Calculated properties

compound; case; functional; remark; lower bound on log10(r_uptake on Cu(111) / r_uptake on SiO₂) at 150 °C; lower bound on log10(r_uptake on Cu(111) / r_uptake on SiO₂) at 250 °C; lower bound on log10(r_uptake on Cu(111) / r_uptake on SiO₂) at 350 °C; upper limit of log10(R_Cu(111)/R_SiO₂) for uptake at 150 °C; upper limit of log10(R_Cu(111)/R_SiO₂) for uptake at 250 °C; upper limit of log10(R_Cu(111)/R_SiO₂) for uptake at 350 °C
bare Cu(111) versus amorphous SiO2 with 4.1 OH per nm²; "initial uptake of HfCl4 after the inhibitor pyridine (100 Pa; a full layer wherever it stays), precursor at 10 Pa"; transition-state theory on rev-vdW-DF2//r²SCAN+rVV10 (no better than guessing on published processes); "this method missed its lab check on sticking probabilities; first steps on ideal surfaces, not a film's selectivity; one patch of a glass that a learned potential made; the limits are for a further step that takes 1 s or no time; the slab has a lower form; this approach missed its lab check on selectivity; uptake on Cu(111) is rough"; -8.7; -9.8; -10.1; 0.1; 0.4; 0.9